First-principles data

r2SCAN on r2SCAN+rVV10 geometries predicts that a free-standing (1̄11) slab of monoclinic (P21/c) ZrO₂ with 6 cation layers (with 2 H2O taken up on each face, doped with 2 Y for Zr and 1 O vacancy per 44 Å² cell, dopants in the middle layers) (remark: not checked against measurements; sensitive to the arrangement of H) has a magnitude of the change on doping in the vacuum-level step of 0.43 eV.